Computed values

P diffusion toward the bulk at the Si-terminated (111) surface of C54 TiSi2, axes a < b < c, 1.5 P atoms/nm², from its most stable site on the surface to that up to 2.15 Å deep; RPBE on rescaled rev-vdW-DF2 geometries (remark: not checked against measurements; the clean surface is partly reconstructed; the saddle leads to a state with a displaced host atom); overall activation energy (no ZPE) 2.84 eV
O in-diffusion at Co/Si-terminated CoSi2(110), the most weakly bound atom of an adsorbed layer of 4.9 O atoms/nm² (4 per cell), with the others left on the surface, from its most stable site on the surface to that up to 2.15 Å deep; rev-vdW-DF2 (remark: not checked against measurements); overall activation energy (no ZPE) 2.73 eV; barrier zero-point correction ΔZPE -0.02 eV; rate prefactor ν at 300 °C 5.3e+12 s⁻¹